Simulation summary

Crystal, Symmetry, Theory, Modulus of rigidity (G) [GPa], Elastic modulus (E) [GPa]
InCrO3, R3c, r²SCAN+rVV10, 94, 244